First-principles data

| compound | space group | case | method | result |
|---|---|---|---|---|
| τ-boride Hf₂Co₂₁B₆ | - | - | PBEsol+DMFT at 600 K with a fixed double counting | magnetic ions' share of the states at the poorer edge of the gap by DMFT, taken as 0 if there is no gap or a wide band sets it 0.00 %; mean lasting moment of the Co atoms by DMFT 0.43 μB |
| Mn₂SiB₂ | Cmmm, orthorhombic | - | PBEsol+DMFT at 600 K with a fixed double counting | magnetic ions' share of the states at the poorer edge of the gap by DMFT, taken as 0 if there is no gap or a wide band sets it 0.00 %; mean lasting moment of the Mn atoms by DMFT 0.98 μB |
| Sc₂TiN₃ | I4/mmm, tetragonal | - | PBEsol+DMFT at 600 K | magnetic ions' share of the states at the poorer edge of the gap by DMFT, taken as 0 if there is no gap or a wide band sets it 0.00 % |
| Nb₄O₅ | Cmmm, orthorhombic | double counting: following, bands: pbesol, kelvin: 600 | PBEsol+DMFT at 600 K | magnetic ions' share of the states at the poorer edge of the gap by DMFT, taken as 0 if there is no gap or a wide band sets it 0.00 % |